First-principles data

With binary-encounter-Bethe (BEB) theory on G0W0 levels//ωB97X-D3(BJ), we obtain for gaseous Co(CO)2(NO)(SMe2) (name: dicarbonyl(dimethyl sulfide)(nitrosyl)cobalt) (remark: not checked against measurements; spin-contaminated) a σ_max (total electron-impact ionization) of 23.1 Å² and an electron energy at the ionization cross section maximum of 89 eV.
With binary-encounter-Bethe (BEB) theory on G0W0 levels//ωB97X-D3(BJ), we obtain for gaseous CHF2CN (name: difluoroacetonitrile) (remark: this method missed its lab check) a σ_max (total electron-impact ionization) of 7.13 Å².
With binary-encounter-Bethe (BEB) theory on Hartree-Fock orbitals with an ωB97M-V threshold, we obtain for gaseous MnCp(CO)(NCMe) (name: (acetonitrile)(carbonyl)(cyclopentadienyl)manganese) (remark: not checked against measurements; a ground state's spin is unsure) a σ_max (total electron-impact ionization) of 22.8 Å² and an electron energy at the ionization cross section maximum of 82 eV.
With binary-encounter-Bethe (BEB) theory on Hartree-Fock orbitals with an ωB97M-V threshold, we obtain for gaseous LiCl (name: lithium chloride) (remark: this method missed its lab check) a σ_max (total electron-impact ionization) of 6.19 Å².
With binary-encounter-Bethe (BEB) theory on G0W0 levels//ωB97X-D3(BJ), we obtain for gaseous Al(AsH3) (name: (arsine)aluminium) (remark: this method missed its lab check) a σ_max (total electron-impact ionization) of 11.0 Å².
Calculations on gaseous SnMe3(NH2) (name: amidotrimethyltin) with binary-encounter-Bethe (BEB) theory on Hartree-Fock orbitals with an ωB97M-V threshold (remark: this method missed its lab check) yield a σ_max (total electron-impact ionization) of 15.4 Å².
With binary-encounter-Bethe (BEB) theory on G0W0 levels//ωB97X-D3(BJ), we obtain for gaseous In(hmds) (name: (bis(trimethylsilyl)amido)indium) (remark: this method missed its lab check) a σ_max (total electron-impact ionization) of 33.5 Å².
With binary-encounter-Bethe (BEB) theory on G0W0 levels//ωB97X-D3(BJ), we obtain for gaseous ReO2(OH) (name: hydroxodioxorhenium) (remark: not checked against measurements) a σ_max (total electron-impact ionization) of 9.83 Å² and an electron energy at the ionization cross section maximum of 88 eV.